Computed values

PBEsol on rescaled r2SCAN geometries predicts that Hᵢ diffusion in titanium monosilicide (Pnma) (remark: not checked against measurements) has a classical migration barrier in the [010] direction (no zero-point correction) of 0.68 eV and an activation energy for migration parallel to [010] including r2SCAN zero-point energy of 0.70 eV.

r2SCAN+rVV10 on rescaled r2SCAN geometries predicts that H migration by the interstitial mechanism in NiSi (Pnma) (remark: not checked against measurements) has a classical migration barrier in the [010] direction (no zero-point correction) of 0.30 eV and an activation energy for migration parallel to [010] including r2SCAN zero-point energy of 0.31 eV.